First-principles data

LAK + defect scattering theory run on Nb (Im-3m), Pd on Nb's site finished: dρ_0/dc (c → 0) = 2.72 μΩ cm per at.%
r2SCAN + defect scattering theory run on rhombohedral calcium silicide (CaSi2) (No. 166), nitrogen displaced off-center from the silicon lattice site, Wyckoff 6c site of Si, shortest interatomic distance 2.38 Å (to Si) (remark: not checked against measurements) finished: average residual resistivity per at.% over crystal directions, dilute limit = 111 μΩ cm per at.%, a-axis residual resistivity per atomic percent in the dilute limit = 94.6 μΩ cm per at.%, c-axis residual resistivity per atomic percent in the dilute limit = 144 μΩ cm per at.%
RPBE + defect scattering theory run on cubic cobalt silicide (CoSi2) (No. 225), Mo_{i} defect (remark: not checked against measurements) finished: dρ_0/dc (c → 0) = 15.0 μΩ cm per at.%
RPBE + defect scattering theory run on RhSi (P213), interstitial N (remark: not checked against measurements; only the initial slope, as a whole at.% may add far less; may not be converged with the cell's size) finished: dρ_0/dc (c → 0) = 405 μΩ cm per at.%
LAK + defect scattering theory run on RuAl (Pm-3m), Mo on Ru's site (remark: not checked against measurements) finished: dρ_0/dc (c → 0) = 5.62 μΩ cm per at.%
RPBE + defect scattering theory run on cubic ruthenium silicide (RuSi) (No. 221), Ti_{Ru} defect (remark: not checked against measurements; it's magnetic in only some functionals) finished: dρ_0/dc (c → 0) = 40.1 μΩ cm per at.%
LAK + defect scattering theory run on Al3Sc (Pm-3m), Sc on Al's site (remark: not checked against measurements) finished: dρ_0/dc (c → 0) = 13.9 μΩ cm per at.%
RPBE + defect scattering theory run on cubic W (No. 229), Y_{W} defect (remark: spin-orbit coupling would change it) finished: dρ_0/dc (c → 0) = 4.16 μΩ cm per at.%